1. ScFe4P2 [P42/mnm]: HSEsol density of states within about 0.4 eV of the Fermi level 0.284 states/eV per atom, spin polarisation near the Fermi level -41.69 %, largest spin moment on one atom 2.944 μB